{"compound": "CdI2-type SnSe₂", "system": "freestanding sheet, 3 layers", "method": "PBE+D3(BJ)", "⟨dNN⟩ [angstrom]": 2.729, "thickness excluding van der Waals radii [angstrom]": 15.24, "mean interlayer distance [angstrom]": 6.020}
{"compound": "(10-10)-oriented WZ InP surface", "system": "14.6 Å film", "experiment": "InP (F-43m): surface energy 0.86 J/m² ((110) face, fracture surface energy)", "method": "PBE+D3(BJ)", "remark": "doubtful: it includes the strain energy of another functional's geometry", "surface energy per unit area [J m-2]": 0.74}
{"compound": "w-BN", "space_group": "P63mc", "system": "(11-20) surface, 8.9 Å film", "experiment": "bulk BN (hexagonal, P63/mmc): band gap 5.97 eV (single crystal)", "method": "HSE06@PBE", "calculated energy band gap [eV]": 5.30}
{"compound": "(001)-oriented In surface", "space_group": "Im-3m, cubic", "system": "5.7 Å film", "method": "PBEsol", "mean density of states in a window of roughly ±0.2 eV centred on EF [states/eV per atom]": 0.607}